Calculated properties

Formula, Functional, Decadic logarithm of the forward rate coefficient in s⁻¹ at 200 °C, Decadic logarithm of the forward rate coefficient in s⁻¹ at 300 °C, Decadic logarithm of the forward rate coefficient in s⁻¹ at 400 °C, "log₁₀(k_−1/s⁻¹), reverse step, per site with θ = 1 for each reacting adsorbate, T = 300 °C", log10 of the probability of reaction per surface impingement from the gas at 300 °C
the reaction cyclo[CH2CH2CH2CH2CHCH]* → cyclo[CH2CH2CH2CHCHCH]* + H* on Ir(100), harmonic transition-state theory on RPBE//rev-vdW-DF2, 9.6, 10.2, 10.5, 6.4, -4.4